Calculated properties

In the lab, HfO2 (phase not stated) shows a band gap of 6.0 eV. According to LDA, HfO2 (P-3m1) has a calculated VBM–CBM gap of 4.4 eV.